optPBE-vdW predicts that tetragonal Cu4La2P3 [I-4m2, no. 119] has an electronic DOS in a window of about ±0.4 eV centered on the Fermi energy of 0.467 states/eV per atom.

rVV10 gives orthorhombic neodymium bromide [Cmcm, no. 63] (remark: doubtful) a calculated bandgap of 0.56 eV.

r²SCAN gives orthorhombic Cd2BeO3 [Cmc21, no. 36] a formation energy of -1.75 eV per atom.

HSE gives In3Al2AsSb4 [I-4m2] a formation energy of -0.26 eV per atom.

r²SCAN gives tungsten on the molybdenum site (W_Mo) in cubic Ni5Mo [F-43m, no. 216] (1 in every 4 substituted) an a-axis lattice constant of 6.468 Å, an average distance from the impurity site to the 16 nearest atoms of 2.704 Å and a relative variation of the volume per atom of -0.101 %.

TM predicts that a (110)-oriented slab of Al3Ni2Mn (ca. 8 Å thick) has a calculated bandgap of 0.00 eV.

r²SCAN gives silicon on the germanium site (Si_Ge) (site 1 of 3) in orthorhombic AlZn3La2Ge4 [C222, no. 21] (1 in every 12 substituted) an electronic DOS in a window of about ±0.4 eV centered on the Fermi energy of 0.368 states/eV per atom.

GGA-PBEsol gives an isolated sheet of monoclinic TlHCl2 [P21/m, no. 11] (1 monolayer) a VBM depth below vacuum of 6.85 eV.

r²SCAN+SOC gives the orthorhombic Pt3BaAs(100) surface [Cmcm, no. 63] (12.7 Å slab) (remark: doubtful: it includes the strain energy of another functional's geometry) a surface energy per unit area of 0.85 J/m².

HSE predicts that tetragonal In2Sc4O [I4/mmm, no. 139] has an electronic DOS in a window of about ±0.4 eV centered on the Fermi energy of 0.375 states/eV per atom.

r²SCAN+rVV10 gives a neutral F vacancy (next to 1 Au) in CuAuF5 [C2/c] (28-atom cell, from the pure elements) a formation energy E_f of 2.43 eV.

GGA-PBEsol predicts that Ag substituting for Pt in CrPtPd6 [P4/mmm] (1 in 4) has an electronic DOS in a window of about ±0.4 eV centered on the Fermi energy of 1.327 states/eV per atom, a DOS spin polarization near EF of 30.64 % and a maximum local spin moment of 2.664 Bohr magnetons.

r²SCAN predicts that Ni8Zn3Hg3Ge2 [Amm2] has a power reflection coefficient at 589 nm of 51.28 %, a n at 589 nm of 2.138, an extinction coefficient at 589 nm of 2.776, a n at 193 nm of 1.305 and an extinction coefficient at 193 nm of 2.205.

HSE predicts that cadmium on the lithium site (Cd_Li) in tetragonal CuLi2AsS4 [I-42m, no. 121] (1 in every 8 substituted) (remark: doubtful: it includes the strain energy of another functional's geometry) has a substitution energy of 2.14 eV.

PET-MAD-S 1.6 (machine-learned potential) gives a neutral sulfur vacancy (V_S) (site 2 of 4) in rhombohedral Pb4Mg3S7 [R-3m, no. 166] (relative to the pure elements, supercell of 42 atoms) a formation energy E_f of 2.50 eV.

r²SCAN predicts that GaAl2B2P5 [Imm2] has a cell volume per atom of 16.5 A^3/atom.

optB88-vdW gives monoclinic Al3In4As4Sb3 [Cm, no. 8] a calculated HOMO-LUMO gap of 0.000 eV.

r²SCAN predicts that gallium on the nickel site (Ga_Ni) in tetragonal Ni2ZrSi2 [I4/mmm, no. 139] (1 in every 10 substituted) has a substitution energy of 1.37 eV.

PBEsol+DMFT predicts that CrAu4 [I4/m] has a largest paramagnetic-state d-shell local moment at long times of 4.419 Bohr magnetons and a largest instantaneous d-shell magnetic moment of 4.491 Bohr magnetons.

evGW0@r²SCAN gives orthorhombic SnSi7Ge8 [Amm2, no. 38] a calculated largest energy gap near the Fermi level of 0.766 eV and a calculated HOMO-LUMO gap of 0.766 eV.

PBEsol+DMFT predicts that the (100) surface of V2Ni3 [Cmcm] (12.6 Å film) has a largest paramagnetic-state d-shell local moment at long times of 1.006 Bohr magnetons, a largest instantaneous d-shell magnetic moment of 2.142 Bohr magnetons and a ratio of the quasiparticle effective mass to the band mass of 1.865.

r²SCAN predicts that orthorhombic Zn2Ag3Mg3 [Immm, no. 71] has a cell volume per atom of 17.1 A^3/atom.

r²SCAN gives ruthenium on the iron site (Ru_Fe) in orthorhombic In3Fe2Sr [Cmcm, no. 63] (1 in every 8 substituted) (remark: not the ground state) a substitution energy of -0.53 eV.

MACE-MPA-0 (machine-learned potential) gives Ga substituting for Hg in Hg3AsS4Br [P63mc] (1 in 12) a substitution energy of -0.91 eV.